With DFT (LDA), we obtain for Pt₂ZrS₄Te₂ in No. 156 (remark: doubtful: it includes the strain energy of another functional's geometry) a formation energy from the elements of -0.68 eV atom⁻¹.